Simulation summary

[PBEsol] Ru₃Ni₂Al₅ [P2/m, monoclinic], ε_biax = -0.75% in the (001) plane: volume = 12.5 Å³/atom